Within HISS, Ag$_{2}$MgSn (P4/mmm, #123) is found to have a bulk modulus B$_{0}$ of 71 GPa.